formula	symmetry	case	method	cell spin magnetic moment [μ_B]	largest local spin magnetic moment μ_spin [μ_B]
WMo3S6Te2	P3m1, trigonal	Fe-on-Mo substitution (site 3 of 3), x_Fe = 16.7%	r2SCAN+rVV10	2.041	2.409